LDA gives SnGe2C [R3m] a formation energy of 0.51 eV/atom. OFR2 predicts that GaGe5 [P-6m2] (remark: doubtful: it includes the strain energy of another functional's geometry) has a formation energy of 0.41 eV/atom. HSE06 predicts that Ir2Ag5 [C2/m] has a formation energy of 0.39 eV/atom. AM05 predicts that NaLa2TaSO5 [Pc] (remark: doubtful: it includes the strain energy of another functional's geometry) has a formation energy of -2.87 eV/atom. r2SCAN+D3(BJ) predicts that GeBiSe3 [R-3] has a formation energy of -0.38 eV/atom. r²SCAN predicts that IrCu3 [Pmmm] has a formation energy of 0.12 eV/atom. PBEsol gives FrLuS2 [P63/mmc] a formation energy of -1.80 eV/atom. PBEsol predicts that Rb2HfBr4I2 [C2/m] has a formation energy of -1.65 eV/atom. PBEsol predicts that PdAg4Sn [C2/m] has a formation energy of -0.11 eV/atom. N12 predicts that PtAuNi2Si2 [P3m1] has a formation energy of -0.42 eV/atom. MS2 gives NaCO3 [R-3c] a formation energy of -1.34 eV/atom. PET-OMat-S (machine-learned potential) gives Ba2ZnCuAl6 [R-3m] a formation energy of -0.11 eV/atom. r²SCAN gives MgSi [Pnma] a formation energy of -0.04 eV/atom. r²SCAN predicts that RhAl3 [Pm-3m] has a formation energy of -0.55 eV/atom. vdW-DF-C09 predicts that SrAl2TiO6 [R-3] (remark: doubtful: it includes the strain energy of another functional's geometry) has a formation energy of -3.40 eV/atom. PBEsol gives Hf4N [Pm-3m] a formation energy of -0.80 eV/atom. PET-MAD-S 1.6 (machine-learned potential) gives YSc6GaN8 [Cmmm] a formation energy of -1.90 eV/atom. WC predicts that Ba2ZnO2Cl2 [C2/m] (remark: doubtful: it includes the strain energy of another functional's geometry) has a formation energy of -2.30 eV/atom. BEEF-vdW gives Ni3Au2Bi [P-6m2] a formation energy of 0.10 eV/atom. optPBE-vdW gives GaGeAs [R-3m] a formation energy of -0.15 eV/atom. MACE-MPA-0 (machine-learned potential) gives CaScAs [P4/nmm] a formation energy of -0.94 eV/atom. PET-OMAD-S (machine-learned potential) predicts that WZr3C4 [Amm2] has a formation energy of -0.11 eV/atom. PET-OMat-S (machine-learned potential) predicts that In2GaAsP2 [Cm] has a formation energy of -0.01 eV/atom. PET-OMAD-S (machine-learned potential) gives YAuCu [I4mm] a formation energy of -0.53 eV/atom.